Computed values

Crystal; Space group; Case; Method; Result
VMoCu10; C2/m; -; DFT (PBEsol); "density of states within about 0.4 eV of the Fermi level 0.784 states/eV per atom; spin polarisation near the Fermi level 14.17 %; largest spin moment on one atom 1.737 μB"
Hf2ZrNbS8; Pm; neutral S(i) center, 24-atom cell; DFT-LDA; density of states within about 0.4 eV of the Fermi level 0.203 states/eV per atom
K2MoCl4Br2; C2/m; -; DFT (PBEsol); "density of states within about 0.4 eV of the Fermi level 0.405 states/eV per atom; spin polarisation near the Fermi level 99.44 %; largest spin moment on one atom 1.427 μB"
antiperovskite Ti3AlC; -; Br(C) center, 14.3% Br; DFT-LDA; density of states within about 0.4 eV of the Fermi level 0.862 states/eV per atom
AuAg3In; R3m; Mg(In) center, 1 in 7; r2SCAN meta-GGA; density of states within about 0.4 eV of the Fermi level 0.300 states/eV per atom
NbTi3O8; C2/m; In(Ti) center (site 1 of 2), 1 in 12; DFT (PBEsol); density of states within about 0.4 eV of the Fermi level 0.427 states/eV per atom
SrTa2Nb2O6; P4/mmm; Mo(Ta) center, 1 in 6; HSE06 hybrid DFT; "density of states within about 0.4 eV of the Fermi level 0.121 states/eV per atom; spin polarisation near the Fermi level -9.54 %; net spin moment of the cell 1.274 μB; largest spin moment on one atom 0.918 μB"
Zr10AlSnSb4; C2; neutral Vac(Zr) center (6-fold site), 32-atom cell; HSE06 hybrid DFT; density of states within about 0.4 eV of the Fermi level 0.507 states/eV per atom